| Compound | Space group | System | Method | Remark | p-orbital spin population in the atom's PAW sphere [electrons] |
|---|---|---|---|---|---|
| alpha-aluminum oxide | - | Sb at the Al position (Sb_Al), charge +1, spin 1/2, about C3 symmetry, nucleus: O with 3 Al at 1.89 to 2.03 Å and 1 Sb at 2.11 Å, 2.11 Å from the atom with the most spin, mean of 3 alike | HSE06 | this charge is never the stable one | 0.036 |
| HfO2 | Pca21 | vacancy of Hf next to a vacancy of O, charge -3, spin 1/2, on the O site with 3 Hf at a mean 2.10 Å, about C1 symmetry, nucleus: O with 3 Hf at 2.05 to 2.16 Å, 2.11 Å from the atom with the most spin | HSE06 | the electron may be partly the host's own | 0.003 |
| α-quartz silicon dioxide | - | O vacancy defect (v_O), charge -1, spin 1/2, about C1 symmetry, nucleus: O with 2 Si at 1.61 to 1.63 Å, 4.23 Å from the atom with the most spin | HSE06 | a lower, rearranged state exists | 0.003 |
| β-silicon nitride | - | Au at the Si position (Au_Si), charge -2, spin 1/2, about C1 symmetry, nucleus: N with 2 Si at 1.66 to 1.67 Å and 1 Au at 2.09 Å, 2.09 Å from the atom with the most spin | HSE06 | - | 0.176 |
| sinoite (disilicon dinitride oxide) | - | vacancy-B pair (v_N–B_Si), charge -1, spin 1/2, about C1 symmetry, nucleus: O with 1 B at 1.42 Å and 1 Si at 1.62 Å, 1.42 Å from the atom with the most spin | HSE06 | this charge is never the stable one | 0.017 |
| c-indium(III) oxide | - | vacancy-Ti pair (v_In–Ti_In), charge -1, spin 1/2, on the In site with 6 O at a mean 2.18 Å and the In site with 6 O at a mean 2.19 Å, about C1 symmetry, nucleus: O with 3 In at 2.20 to 2.27 Å, with the most spin | HSE06 | this charge is never the stable one | 0.691 |
| IGZO (InGaZnO4) | #10 | Ga vacancy defect (v_Ga), Ga and Zn ordered in rows, charge 0, spin 1/2, about C1 symmetry, nucleus: O with 1 O at 1.32 Å and 1 In at 2.34 Å, part of the defect and with the most spin | HSE06 | the state is in doubt | 0.432 |